Q: What does rev-vdW-DF2//r²SCAN+rVV10 give for the reaction O-Hf(C5H5)(NMe2)2* + NH3 → O-Hf(C5H5)(NH2)(NMe2)* + HNMe2 (co-reactant's ligand exchange; following O-H* + HfCp(NMe2)3 → O-Hf(C5H5)(NMe2)2* + HNMe2; the grafted Hf is bonded to one O of the surface) on α-cristobalite SiO2(101) terminated by 4.9 non-geminal single silanol groups per nm² (1.63 nm² supercell) (remark: not checked against measurements)?
A: The reactant adsorption energy (negative if bound) is -0.70 eV and the reaction energy at the most stable site found, from separated reactants to separated products is -0.04 eV.

Task: estimate the RPBE//r²SCAN+rVV10 result for the etch step (*Si)2(*SiH)SiCl + HF(g) → (*Si)2SiClF + *SiH2 (HF breaking the Si-Si dimer bond) on dimerized Si(100)-(2×1) with one terminal Si-H bond per dimer atom (cell area 1.18 nm²) (remark: not checked against measurements).
Answer: E_ads of the reactant (negative if bound) -0.01 eV and ΔE (separated reactants → product) -0.64 eV